r²SCAN predicts that Cu3Ga2IrO6 (space group C2/m) has a net magnetic moment μ of 0.00 μB per atom.